Simulation summary

## rhombohedral potassium metaniobate, nickel atom occupying a niobium lattice site, 25% Ni doping
PBEsol+U results
remark: doubtful: the moment doesn't fit the electron count, so bands are partly filled on this k-mesh
calculated largest spacing between adjacent energy levels near the Fermi level: 1.292 eV
calculated energy separation between the highest filled and lowest empty states: 0.000 eV

## AgIn (space group P6/mmm), lithium atom occupying a silver lattice site, 1 of 18 replaced
GGA-PBEsol results
substitution energy E_sub: -0.56 eV

## Ag2BaCaZn2 (space group P-3m1), (11-20) surface, 7.0 Å slab
HSEsol+SOC results
work function Φ: 3.08 eV

## Cu2Rh5 (space group Immm)
r²SCAN results
N(E) within ~0.4 eV of EF: 1.234 states/eV per atom

## Au5Ta (space group P-62m), (10-10) surface, 17.1 Å slab
GGA-PBEsol results
work function Φ: 5.27 eV

## GeSi10Sn (space group Pmm2), indium atom occupying a tin lattice site, 1 of 4 replaced
r²SCAN results
remark: doubtful
net magnetic moment of the simulation cell (spin only): 0.259 Bohr magnetons
maximum spin magnetic moment on a single atom: 0.028 Bohr magnetons

## Mn4Nb5W (space group P4/mmm), (110) surface, 8.7 Å slab
GGA-PBEsol results
work function Φ: 4.59 eV

## BMoW (space group P4/mbm)
r²SCAN results
cell volume per atom: 12.2 Å^3/atom

## AgCo (space group P-3m1), (10-10) surface, 7.0 Å slab
GGA-PBEsol results
surface formation energy: 1.33 J/m^2

## Br4I2K2Te (space group I4/m), neutral iodine-on-tellurium antisite defect, supercell of 36 atoms
HSE results
calculated largest spacing between adjacent energy levels near the Fermi level: 1.026 eV
calculated energy separation between the highest filled and lowest empty states: 1.026 eV
net magnetic moment of the simulation cell (spin only): 1 Bohr magnetons
maximum spin magnetic moment on a single atom: 0.275 Bohr magnetons

## Al4PtRh3 (space group P4/mmm), (110) surface, 8.3 Å slab
r2SCAN+SOC results
calculated Eg: 0.00 eV

## B2 CoTi, lead atom occupying a cobalt lattice site, 1 of 16 replaced
r2SCAN+rVV10 results
remark: doubtful: it includes the strain energy of another functional's geometry
substitution energy E_sub: 2.18 eV

## GaInAsSb (space group P2/m)
GGA-PBEsol results
cell volume per atom: 28.8 Å^3/atom

## BaPtTe (space group P63/mmc), palladium atom occupying a platinum lattice site, 1 of 8 replaced
r²SCAN results
lattice parameter along the a axis: 4.671 angstrom
c-axis length: 9.269 angstrom
average distance from the dopant site to its 3 nearest neighbors: 2.701 angstrom
change in cell volume per atom: -0.089 %

## CuPd5Sn2 (space group Pbam), neutral nitrogen at an interstitial site, supercell of 32 atoms
r²SCAN results
N(E) within ~0.4 eV of EF: 0.342 states/eV per atom

## P2Rb2Se6Zn (space group P-1), antimony atom occupying a selenium lattice site (site 5 of 6), 1 of 24 replaced
r²SCAN results
remark: doubtful
calculated largest spacing between adjacent energy levels near the Fermi level: 0.979 eV

## SnTeS4 (space group Pmn21), sheet, 2 layers
TPSS results
calculated Eg: 0.88 eV

## AsMnS4, ultrathin sheet
HISS results
work function Φ: 5.81 eV

## Ni2Se3Te, neutral nickel vacancy (next to 4 Se and 2 Te) in a sheet, supercell of 36 atoms
HSE results
N(E) within ~0.4 eV of EF: 0.264 states/eV per atom

## Ir8Ni3 (space group C2/m), (001) surface, 9.3 Å film
GGA-PBEsol results
surface formation energy: 3.72 J/m^2

## HfPTi (space group P31m), scandium atom occupying a hafnium lattice site, 1 of 9 replaced
r²SCAN results
substitution energy E_sub: -0.27 eV

## RbPO3 (space group P21/c)
HSE results
calculated largest spacing between adjacent energy levels near the Fermi level: 6.996 eV
calculated energy separation between the highest filled and lowest empty states: 6.996 eV

## Ga2SeTe2 (space group Cc), (010) surface, 10.5 Å slab
HISS results
remark: doubtful: it includes the strain energy of another functional's geometry
surface formation energy: 0.50 J/m^2

## HgF2 (space group Fm-3m), (110) surface, 9.8 Å film
vdW-DF results
surface formation energy: 0.60 J/m^2